DFT results

r2SCAN run on an α-In2Se3-type monolayer of GaInS2Se (S-Ga-Se-In-S from the bottom), the polar form is the one with its fourfold metal below, in a form with sixfold metals and the middle anion centred (AbCaB), on the polar form's lattice (remark: not checked against measurements) finished: energy measured from that of the polar configuration = 429.88 meV per 5-atom cell
LDA run on single-layer α-In₂Se₃-structured In₂SSe₂ with atomic planes S/In/Se/In/Se from the bottom up, reference: polar form with bottom tetrahedral metal, AbCaB configuration with both cations octahedral and the middle anion centred, at the polar form's lattice constant (remark: not checked against measurements) finished: energy measured from that of the polar configuration = -19.19 meV per 5-atom cell
LDA run on AlGaSeTe₂ monolayer of the α-In₂Se₃ structure type, stacked Te-Al-Se-Ga-Te upward from the bottom, polar form = the one with the fourfold metal at the bottom, this one polar too but AbBaC-stacked, on a lattice relaxed for itself (remark: not checked against measurements; the gap closes away from the polar form, so it's sensitive to the k-mesh; the polar form is unstable) finished: energy measured from that of the polar configuration = 13.58 meV per 5-atom cell
LDA run on monolayer In₂S₃ in the α-In₂Se₃ structure, at +4% biaxial strain, in a form with sixfold metals and the middle anion off-centre, on the polar form's lattice (remark: not checked against measurements) finished: energy measured from that of the polar configuration = 60.05 meV per 5-atom cell
r2SCAN+rVV10 run on single-layer α-In₂Se₃-structured Al₂SSe₂ with atomic planes S/Al/Se/Al/Se from the bottom up, polar form: fourfold metal down, structure: reversed, fourfold metal up, lattice of the polar form (remark: not checked against measurements) finished: energy measured from that of the polar configuration = 56.80 meV per 5-atom cell, electrostatic potential difference (top vacuum minus bottom vacuum) = 2.102 V
r2SCAN+rVV10 run on AlGaSe₃ quintuple layer of α-In₂Se₃ type (Se-Ga-Se-Al-Se from the top), the polar form is the one with its fourfold metal below, lowest form kept from a search in a 2×2 cell, on the polar form's lattice, space group P1 (remark: not checked against measurements; only roughly relaxed, and may have returned to the polar or another known form) finished: energy measured from that of the polar configuration = -130.00 meV per 5-atom cell, magnitude of the electrostatic potential drop across it = 0.61 V, thickness between the outermost atomic planes = 6.49 Å
PBEsol run on an α-In2Se3-type monolayer of Ga2SSe2 (Se-Ga-S-Ga-Se from the bottom), in a form that is polar, but stacked as AbBaC, on its own relaxed lattice (remark: not checked against measurements) finished: energy measured from that of the polar configuration = 14.63 meV per 5-atom cell
r2SCAN+rVV10 run on AlGaSSe₂ monolayer of the α-In₂Se₃ structure type, stacked Se-Al-S-Ga-Se upward from the bottom, the polar form is the one with its fourfold metal below, in a form with one fourfold metal, as in the polar form, but sheared, on its own relaxed lattice (remark: not checked against measurements; the polar form has no barrier to reversal) finished: energy measured from that of the polar configuration = -6.41 meV per 5-atom cell
PBEsol run on AlInSe₂Te monolayer of the α-In₂Se₃ structure type, stacked Se-Al-Te-In-Se upward from the bottom, the polar form is the one with its fourfold metal below, in a form with sixfold metals and the middle anion off-centre, on the polar form's lattice (remark: not checked against measurements; rough, as the gap is nearly or fully closed; the gap closes away from the polar form, so it's sensitive to the k-mesh; the polar form is unstable) finished: energy measured from that of the polar configuration = -147.86 meV per 5-atom cell
r2SCAN run on single-layer α-In₂Se₃-structured In₂SeTe₂ with atomic planes Se/In/Te/In/Te from the bottom up, the polar form is the one with its fourfold metal below, in a form with sixfold metals and the middle anion off-centre, on its own relaxed lattice (remark: not checked against measurements; rough, as the gap is nearly or fully closed) finished: energy measured from that of the polar configuration = 27.21 meV per 5-atom cell
LDA run on monolayer α-In₂Se₃, at -2% biaxial strain, in a form with sixfold metals and the middle anion off-centre, on the polar form's lattice (remark: not checked against measurements) finished: energy measured from that of the polar configuration = -70.19 meV per 5-atom cell
r2SCAN+rVV10 run on an α-In2Se3-type monolayer of AlGaSe2Te (Se-Al-Te-Ga-Se from the bottom), the polar form is the one with its fourfold metal below, lowest form kept from a search in a 1×1 cell, on the polar form's lattice, space group P3m1 (remark: not checked against measurements; rough, as the gap is nearly or fully closed; the gap closes away from the polar form, so it's sensitive to the k-mesh; the polar form is unstable; only roughly relaxed, and may have returned to the polar or another known form) finished: energy measured from that of the polar configuration = -357.00 meV per 5-atom cell
PBEsol run on α-In₂Se₃-type monolayer of Ga₂SeTe₂ (Te-Ga-Se-Ga-Te from the bottom), centred-middle-anion AbCaB structure with octahedral metals, clamped to the polar lattice (remark: not checked against measurements; the gap closes away from the polar form, so it's sensitive to the k-mesh) finished: energy measured from that of the polar configuration = 539.76 meV per 5-atom cell
r2SCAN run on an α-In2Se3-type monolayer of Ga2Se2Te (Se-Ga-Te-Ga-Se from the bottom), in a form that is polar, but stacked as AbBaC, on its own relaxed lattice (remark: not checked against measurements; rough, as the gap is nearly or fully closed; the gap closes away from the polar form, so it's sensitive to the k-mesh; the polar form is unstable) finished: energy measured from that of the polar configuration = -2.27 meV per 5-atom cell
r2SCAN+rVV10 run on GaInS₃ quintuple layer of α-In₂Se₃ type (S-In-S-Ga-S from the top), polar AbBaC arrangement on the lattice of the polar form, which has its tetrahedrally coordinated metal below (remark: not checked against measurements) finished: energy measured from that of the polar configuration = 3.18 meV per 5-atom cell